Calculated properties

1. (001)-oriented polar orthorhombic ZrO2 (space group Pca2_1) between short-circuited (110)-oriented molybdenum electrodes, 8 cation planes thick, bcc Mo strained to fit the film, abrupt single-domain model, polarization counted from cubic fluorite, with 1/2 H added for each outermost cation at its top interface, polarized away from the top interface, at the interface that the polarization points toward: r2SCAN+rVV10 (remark: not checked against measurements; the film reconstructed here) areal density of O(film)–Mo(electrode) contacts 11.3 per nm², minimum distance between O in the film and Mo in the electrode 2.09 angstrom, average O(film)–Mo(electrode) bond length 2.16 angstrom, areal density of Zr(film)–Mo(electrode) contacts 27.5 per nm², minimum distance between Zr in the film and Mo in the electrode 2.79 angstrom, average Zr(film)–Mo(electrode) bond length 3.24 angstrom